First-principles data

Task: estimate the PBEsol on HSE06 geometries result for Ge on Al's site next to a vacancy of Al in α-Al2O3 in R-3c (charge +1, spin 3/2, about C3 symmetry) (remark: a state with opposed spins is lower; the ground state is unsure).
Answer: total aluminum spin population -0.01 electrons, total germanium spin population 0.00 electrons and total oxygen spin population 3.02 electrons

Q: What does DD-PBE0 on HSE06 geometries give for a N-on-Al antisite in 2H-AlN (q = -2, S = 1, approx. Cs point group)?
A: The total aluminum spin population is 0.13 electrons and the total nitrogen spin population is 1.87 electrons.